{"formula": "ordered GeSe₀.₅Te₀.₅", "sg": "R3m", "case": "atomically thin sheet, 1 monolayer", "xc": "rev-vdW-DF2", "remark": "doubtful", "ionization energy [eV]": 4.25}
{"formula": "CaSiN2", "sg": "I-42d", "case": "(110) surface, 7.4 Å film", "xc": "MS1", "ionization energy [eV]": 4.39}
{"formula": "N₂SeZr₂(10-11) surface", "sg": "P6₃/mmc", "case": "9.2 Å slab", "xc": "PBEsol", "ionization energy [eV]": 5.65}
{"formula": "Cd₂S₃Se₂Zn₃(100) surface", "sg": "Imm2", "case": "4.0 Å slab", "xc": "r²SCAN", "ionization energy [eV]": 6.04}
{"formula": "perovskite CrO₃Y(001) surface", "case": "10.4 Å slab", "xc": "r²SCAN", "remark": "not the ground state", "ionization energy [eV]": 4.60}
{"formula": "EuAuAs", "sg": "P63/mmc", "case": "(11-20) surface, 8.8 Å film", "xc": "HISS", "ionization energy [eV]": 3.82}
{"formula": "MgNiO₃(001) surface", "sg": "Pnma", "case": "7.3 Å slab", "xc": "HSE06", "ionization energy [eV]": 7.15}
{"formula": "Ba₂CdP₂(110) surface", "sg": "Cmc2₁", "case": "12.9 Å slab", "xc": "GAM", "ionization energy [eV]": 2.60}
{"formula": "Cd₂OSe(110) surface", "sg": "I-42d", "case": "5.9 Å slab", "xc": "r²SCAN", "ionization energy [eV]": 5.75}
{"formula": "Ag₂SrTe₂(001) surface", "sg": "C2/c", "case": "13.5 Å slab", "xc": "r²SCAN+D3(BJ)-ATM", "ionization energy [eV]": 4.76}
{"formula": "SSc₂Si(11-20) surface", "sg": "R-3m", "case": "3.7 Å slab", "xc": "PBEsol", "ionization energy [eV]": 4.26}
{"formula": "KSe₃Tl(110) surface", "sg": "Cmc2₁", "case": "12.0 Å slab", "xc": "WC", "ionization energy [eV]": 4.52}
{"formula": "Ru2ZnO6", "sg": "P42/mnm", "case": "(101) surface, 8.1 Å film", "xc": "HSE12s", "ionization energy [eV]": 7.40}
{"formula": "CdCl₂", "case": "neutral Cl monovacancy (VCl) in a sheet, 36 atoms/cell", "xc": "WC", "remark": "doubtful", "ionization energy [eV]": 5.46}
{"formula": "AsP", "sg": "P2₁/m", "case": "atomically thin sheet, N = 4 layers", "xc": "optB86b-vdW", "ionization energy [eV]": 4.94}
{"formula": "MgPb₂SSe₂(010) surface", "sg": "Imm2", "case": "8.8 Å slab", "xc": "r²SCAN", "ionization energy [eV]": 4.39}